First-principles data

| Crystal | Symmetry | Case | Functional | Workfunction [eV] |
|---|---|---|---|---|
| orthorhombic ZnTa₂Ti₂ | Fmmm | (100) surface, 5.2 Å thick film | LDA | 3.36 |